DFT results

Crystal, Symmetry, Theory, Remark, Energy of mixing from Hf2V2C3N and Zr2V2C3N in the R-3m structure [meV/atom]
HfZrV2C3N, No. 10, OFR2, doubtful: it includes the strain energy of another functional's geometry, 0.983